Simulation summary

crystal & symmetry & system & theory & work function φ [eV] \\
\hline
(100)-oriented Nb2TiMoC4 surface & No. 119 & d_slab = 6.6 Å & GGA-PBEsol & 3.77 \\
(10-10)-oriented HfPtAl surface & No. 189 & d_slab = 18.4 Å & r2SCAN+SOC & 4.07 \\
(100)-oriented LaIr2Al2 surface & No. 129 & d_slab = 10.7 Å & r2SCAN+D3(BJ) & 3.92 \\
(110)-oriented Ag2Cu7 surface & No. 139 & d_slab = 3.9 Å & r²SCAN & 4.66 \\
TiNiSb & F-43m & (110) surface, 10.4 Å film & HISS & 4.63 \\
RbTeF6 & - & thin film exposing the (11-20) face, thickness ≈ 8 Å, indices referred to the ordered cell, Br substituted for the outermost F & HSE & 7.08 \\
(110)-oriented PdNi3B2 surface & No. 42 & d_slab = 3.7 Å & GGA-PBEsol & 4.86 \\
(100)-oriented alpha-Sr2VO4 surface & - & d_slab = 9.4 Å & r2SCAN+rVV10 & 2.66 \\